ordered CdS0.875Se0.125 (Pmm2, orthorhombic), Cu_{Cd} (site 2 of 6), 1 of 16 replaced by DFT (r2SCAN) => cell spin magnetic moment 1 μB, maximum site-projected spin moment 0.366 μB
Ti2VO6 (P42/mnm), neutral H interstitial, 36-atom cell by DFT (r2SCAN) => cell spin magnetic moment 5 μB, maximum site-projected spin moment 0.965 μB